Calculated properties

BaBeSi (Pnma) by LDA → calculated Eg 0.00 eV
TiNiSi4 (R-3m), +1.5% uniaxial strain along [11-20], other dimensions held by HSE → calculated Eg 0.00 eV
MgCu2SiSeTe3 (Cm) by r2SCAN50 → calculated Eg 3.90 eV
Br3F (Cmc21), at 4 GPa by LDA → calculated Eg 0.41 eV
ScCuOTe (P4/nmm) by r²SCAN → calculated Eg 0.79 eV
Sc4HfZrIn2 (I4/mmm) by HSE12s → calculated Eg 0.00 eV
ordered Hf0.5Ti0.5S2 (P-3m1) by LDA+U → calculated Eg 0.41 eV
NaZnSO4F (C2/c) by HSE → calculated Eg 6.54 eV